Calculated properties

Formula	Space group	Case	Theory	Remark	Result
uncovered (111) face of iridium	-	F atom (bonded to Ir of the surface; one of 3 alike) of reacted ClF3 (split into Cl (on Ir) and 3 × F (on Ir)), areal coverage of 0.98 per square nanometer	r²SCAN ΔSCF on r²SCAN+rVV10 geometries	its lab check passed, but had no case like this; other products may be lower	F 1s core-level binding energy relative to EF (calibrated against one experimental peak) 681.78 eV
NiSi	No. 62	free-standing 0.84 nm thick (001) film, 12-atomic-layer slab, both surfaces Si-terminated, unrelaxed spacing of 0.59 Å to the subsurface Ni layer, ordered O adlayer (5.9 atoms/nm²) on the top surface, T = 300 K, transport along [100]	RPBE on rescaled r²SCAN geometries	not checked against measurements	width-normalized ballistic conductance 4.66 G₀/nm; ballistic Landauer conductance per cross-sectional area G/A 0.425 ×10¹⁵ S/m²; specific ballistic conductance (G/A) divided by its bulk value 0.667; σ/σ_bulk (same constant τ) 0.390
vapor-phase oxidative addition (OA) step Ni(CO)3 + CH3CH2I → Ni(C2H5)I(CO)3	-	-	PW6B95-D3(BJ)//ωB97X-D3(BJ)	the same calculation in ωB97M-V missed its lab check on activation energies; backside and radical paths weren't searched	ΔH‡ (298 K, singlet path, vs. separated reactants) 92.5 kJ mol⁻¹
an adlayer of CN on Si-terminated CoSi2(111)	-	1.12 nm² cell	optB88-vdW//rev-vdW-DF2	not checked against measurements; the surface itself rearranges; at best metastable in rev-vdW-DF2	adsorbate formation energy, averaged over all adsorbates at 11.7/nm², with respect to CH4(g), NH3(g) and H2(g) 2.84 eV; adsorbate formation energy, averaged over all adsorbates at 13.5/nm², with respect to CH4(g), NH3(g) and H2(g) 3.15 eV
Mo self-diffusion along the Σ13 (510)[001] symmetric tilt grain boundary in bcc Mo	-	-	RPBE	the same calculation in r2SCAN missed its lab check; may depend on the cell's width	Q along [1-50] (formation + migration) 3.46 eV; minimum activation energy over directions, referenced to bulk diffusion -2.15 eV
amorphous InGaZnO4	-	Ga atom (bonded to 4 O; 1.70 Å from the defect) at an O vacancy (charge 0; the missing O was bonded to 2 Ga and 1 Zn; nearest metals Ga at 1.6 Å, Zn at 1.6 Å, Ga at 1.7 Å, Zn at 3.1 Å and In at 3.3 Å)	r²SCAN	not checked against measurements; a learned potential made the glass; with the core hole its sign may differ	Ga 1s BE shift (initial state only) vs. mean Ga BE of the defect-free film 0.55 eV; initial-state Ga 1s core-level shift (CLS) from the same atom's binding energy in the pristine structure 0.46 eV
freestanding HfO2 membrane with (112) faces and 8 cation layers, derived from the tetragonal P42/nmc polymorph	-	top and bottom surfaces each with 1 O swapped for as many NH per 36 Å², Miller indices of the 3.6 × 3.6 × 5.2 Å cell	r²SCAN+rVV10	not checked against measurements; it may have no barrier to the lower form; only metastable	surface stress component parallel to the 5.04 Å lattice vector (positive = tensile) -2.75 N/m; surface stress ⊥ 5.04 Å cell edge (+ tensile, − compressive) 8.38 N/m; shear surface stress along the 5.04 Å cell edge (absolute value) 0.17 N/m
L12 TaRh3	Pm-3m	(001) top surface, current in that plane and perpendicular to [100], single crystal with fully diffuse surfaces	r²SCAN + a Boltzmann size-effect model	not checked against measurements; its bulk resistivity comes from a calculation that missed its lab check	resistivity of a 5 nm wide square wire at 295 K 27.4 μΩ-cm; resistivity of a 10 nm wide square wire at 295 K 17.9 μΩ-cm; resistivity of a 20 nm wide square wire at 295 K 13.0 μΩ-cm
RhAl	Pm-3m	free-standing 0.45 nm thick (100) film, 3 atomic layers, both faces Al-terminated	r²SCAN	this method missed its lab check on elements' work functions; the relaxation wasn't fully converged; magnetic here, unlike the bulk, perhaps spuriously	WF 4.03 eV
fluorine incorporated in place of oxygen in an amorphous oxide of In, Ga and Zn in the atomic ratio 3:1:2	-	where the removed O had bonds to Zn (1.98 Å), Ga (2.01 Å) and In (2.08 and 2.18 Å)	DD-PBE0	a learned potential made the glass; not checked against measurements; one site in one model; may include the glass's own relaxation	(+/-) charge transition level below the CBM -0.18 eV
amorphous Ru65Al35 (a-Ru65Al35)	-	melt-quenched, frozen ions	r²SCAN + Kubo-Greenwood on PBEsol geometries	this method missed its lab check on glasses; a learned potential made the glass	ρ0 157 μΩ-cm
reaction IrBr(CO)(g) + e⁻ → Ir(CO)⁺(g) + Br(g) + 2e⁻	-	-	r²SCAN-D4//ωB97X-D3(BJ)	not checked against measurements	thermochemical threshold at 0 K 11.73 eV
loss of one O atom from adsorbed CCHC(C)O to the Ru(10-11) surface, leaving CCHCC* and O*	-	-	r²SCAN+rVV10//rev-vdW-DF2	not checked against measurements	reaction energy with each species adsorbed separately -0.61 eV
clean (111) facet of Cu	-	inhibitor layer of ethanethiol (bound by EtSH → C2H5S* + ½ H2), supercell area of 1.48 nm²	rev-vdW-DF2//r²SCAN+rVV10	r2SCAN+rVV10 missed its lab check on layers' densities and losses	incremental reaction energy per molecule from 0 to 0.7 molecules per nm² -1.10 eV; incremental reaction energy per molecule from 0.7 to 1.3 molecules per nm² -1.10 eV; incremental reaction energy per molecule from 1.3 to 2 molecules per nm² -1.19 eV; incremental reaction energy per molecule from 2 to 2.7 molecules per nm² -1.07 eV; incremental reaction energy per molecule from 2.7 to 3.4 molecules per nm² -1.22 eV; incremental reaction energy per molecule from 3.4 to 4 molecules per nm² -1.13 eV
O vacancy with added 2 H near the interface of amorphous SiO2 on amorphous InGaZnO4 (model 2)	-	d_int = 0.5 Å (in a-InGaZnO4, from interface #1)	HISS	one site in one model; includes a wider rearrangement of the stack; a lower structure may be missing; not checked against measurements	passivation energy gain relative to 2 free H atoms (positive = bound), for charge +2 both with and without the added atoms 5.68 eV
wurtzite-type ZnO	-	(0001) film, biaxial in-plane strain of +3%	DFT-LDA	not checked against measurements	thickness-mode electromechanical coupling coefficient kt² 15.9 %
clean anatase-TiO2(101) slab	-	Hf atom (in Cl3Hf; bonded to 3 Cl, and to 3 O of the surface) of the adsorbed product of the step HfCl4 → HfCl3* + Cl*, areal coverage of 0.86 per square nanometer	r²SCAN ΔSCF on r²SCAN+rVV10 geometries	its lab check passed, but had no case like this; its calibration, in a metal, may not carry over; the product may have lower forms; less sure for a transition metal in a compound	BE(Hf 4f7/2) relative to E_vac of the surface prior to adsorption (single-line experimental calibration) 22.49 eV
InP (F-43m) with S on 3.12% of the P sites (6.1×10²⁰ cm⁻³)	-	periodic array of neutral dopants, at the undoped r2SCAN+rVV10 lattice, no spin-orbit coupling	r²SCAN	not checked against measurements	valence-band shift ΔEv relative to the undoped crystal, aligned at the host cores -0.065 eV; fraction of spectral weight preserved at the valence band edge 98 %; S share of the VB edge 1.2 %; change in CBM energy due to doping, with the host atom cores as reference -0.115 eV; remaining spectral weight at the bottom of the conduction band 96 %; projection of the CBM state onto S 2.0 %
Al	No. 225	Ca on Al's site at the top of the slip by 1/6[11-2] on (111)	RPBE on r²SCAN geometries	not checked against measurements	E_seg at the site nearest the fault plane, negative for binding -0.275 eV
α-cristobalite SiO2(101) surface with 2.4 OSi(CH3)3 and 2.4 OH groups per nm²	-	C atom (in C5H10O2; bonded to 2 O and C, and to C of the surface) of reacted tBuCOOH (turned into C6H13O2 (with CH3 from the slab, on Si)), areal coverage of 0.61 per square nanometer	r²SCAN ΔSCF on r²SCAN+rVV10 geometries	its lab check passed, but had no case like this; one of several forms of this termination; other products may be lower	BE(C 1s) relative to E_vac of the surface prior to adsorption (single-line experimental calibration) 292.99 eV
gas-phase IrH(CO)⁺ production via e⁻ + IrH(CO)2 → IrH(CO)⁺ + CO + 2e⁻	-	-	PBE0-D3(BJ)//ωB97X-D3(BJ)	not checked against measurements	thermochemical threshold at 0 K 10.52 eV
Si (Fd-3m) with Pb on 1.56% of the Si sites (7.7×10²⁰ cm⁻³)	-	periodic array of neutral dopants, at the undoped r2SCAN lattice, no spin-orbit coupling	HSE06 on r²SCAN geometries	not checked against measurements	valence-band shift ΔEv relative to the undoped crystal, aligned at the host cores 0.071 eV; fraction of spectral weight preserved at the valence band edge 94 %; Pb share of the VB edge 5.5 %; change in CBM energy due to doping, with the host atom cores as reference -0.008 eV; remaining spectral weight at the bottom of the conduction band 97 %; projection of the CBM state onto Pb 2.7 %
gas-phase silylation reaction AlCl3 + Si2H6 → Al(SiH3)Cl2 + SiH3Cl	-	-	transition-state theory with Eckart tunneling on CCSD(T)//ωB97X-D3(BJ)	not checked against measurements; part of the path wasn't followed, so the barrier may be higher	log10(k∞/cm³ molecule⁻¹ s⁻¹) at 100 °C -32.0; log10(k∞/cm³ molecule⁻¹ s⁻¹) at 200 °C -28.2; log10(k∞/cm³ molecule⁻¹ s⁻¹) at 300 °C -25.7; log10(k∞/cm³ molecule⁻¹ s⁻¹) at 400 °C -24.0
hydrogenated amorphous silicon carbide (a-SiC:H, 42 at.% H, Si40C44H60 cell)	-	reaction Si-Si + HF → Si-F + H-Si of one molecule with one Si-Si bond, breaking one 2.47 Å bond picked to give a low-energy transition state, where the target Si bonds to 3 C and 1 Si and the outgoing Si to 3 C and 1 Si, making angles of 101°, 110° and 119° with the bond being broken	r²SCAN+rVV10	the glass is a bond-switching model; other bonds change too	zero-point energy correction to the transition-state energy relative to the free gas and the empty glass -0.06 eV
wurtzite GaN	No. 186	Al-on-Ga substitution, charge state 0, 1×10²⁰ defects per cm³	PBEsol (partly with r²SCAN force constants) + T-matrix and Boltzmann transport	the same calculation in r2SCAN missed its lab check	average defect scattering rate of 1 THz phonons from the force-constant difference alone 0.00051 ns⁻¹; average defect scattering rate of 1.5 THz phonons from the force-constant difference alone 0.0028 ns⁻¹; average defect scattering rate of 2 THz phonons from the force-constant difference alone 0.010 ns⁻¹; average defect scattering rate of 3 THz phonons from the force-constant difference alone 0.081 ns⁻¹; average defect scattering rate of 4 THz phonons from the force-constant difference alone 0.73 ns⁻¹; average defect scattering rate of 6 THz phonons from the force-constant difference alone 4.7 ns⁻¹
bare TiN(100)	-	surface Ti atom (bonded to 5 N, and to O and Mo of the adsorbate; 0.1 Å above the adsorbate-free surface's top heavy atom) beside the adsorbed product of the step MoO2Cl2 → MoO2Cl* + Cl*, coverage 0.86 per nm²	r²SCAN ΔSCF on r²SCAN+rVV10 geometries	its lab check passed, but had no case like this; its calibration, in a metal, may not carry over; the product may have lower forms	Ti 2p3/2 core-level binding energy relative to EF (calibrated against one experimental peak) 454.84 eV
bare Si0.5Ge0.5(100) in the p(2×2) buckled-dimer reconstruction	-	reaction Ge2H6 → GeH2(GeH3)* + H*, supercell area of 1.22 nm²	r²SCAN+rVV10	one random arrangement of the alloy	Ge-Ge separation at the saddle point (bond formed in the reaction) 3.11 angstrom; dTS(H–Si) of the bond formed in the reaction 1.81 angstrom; dTS(Ge–H) of the bond cleaved in the reaction 1.68 angstrom; lower bound on the saddle-point imaginary frequency 78 cm^-1; zero-point energy of the transition state less that of the separated reactants -0.05 eV
In-Ga-Zn oxide (amorphous, 1:2:1 metal atomic ratio)	-	Ga atom (with a share of the trapped electrons; neighbours O at 1.84, 1.86 and 1.91 Å; nearest metal Zn at 2.57 Å; 1.65 Å from the defect) at an O vacancy (charge 0; the missing O was bonded to 2 Ga and 1 Zn; nearest metals Zn at 1.6 Å, Ga at 1.6 Å, Ga at 1.6 Å, Ga at 3.1 Å and Ga at 3.3 Å)	LAK on r²SCAN geometries	such values missed their lab check; a learned potential made the glass	C_Q (e²qQ/h) of ⁷¹Ga 17.3 MHz; quadrupole asymmetry parameter η 0.59
the gas-phase dissociative ionization e⁻ + SiF3(SMe) → SiF3⁺ + SMe + 2 e⁻	-	-	ωB97M-V//ωB97X-D3(BJ)	not checked against measurements	thermochemical threshold at 0 K 13.06 eV
wurtzite GaN alloyed with Sc at 16.7% of the cation sites	-	(0001) film, εxx = εyy = -2%, single SQS cell (Ga40Sc8N48), single ferroelectric domain	GGA-PBEsol	the same calculation in r2SCAN+rVV10 missed its lab check	piezoelectric strain coefficient d33,f of a clamped thin film, normal to the film plane 2.13 pm/V
C + W system (two neutral atoms in free space)	-	pair energy minus the sum of the isolated-atom energies, lowest state found	scalar-relativistic Hartree-Fock	not checked against measurements; lacks spin-orbit coupling, which matters here	interatomic potential at 0.8 Å 126.4 eV; interatomic potential at 0.9 Å 73.07 eV; interatomic potential at 1 Å 42.58 eV; interatomic potential at 1.1 Å 24.47 eV; interatomic potential at 1.2 Å 13.22 eV; interatomic potential at 1.3 Å 6.563 eV
Hf2Si2O5N2 (amorphous)	-	reaction Hf-N + HF → Hf-F + H-N of one molecule with one Hf-N bond, at one 2.33 Å bond picked for a low transition state, with the attacked Hf bonded to 3 N and 2 O, and the leaving N to 2 Si and 2 Hf at angles of 85°, 87° and 141° to the bond	r²SCAN+rVV10	this method missed its lab check on reaction energies; a learned potential made the glass; other bonds change too; the search is unsure in glasses with a metal; the molecule falls apart with no barrier; the attacked bond doesn't fully break	E(product) − E(empty glass) − E(free molecule) -1.61 eV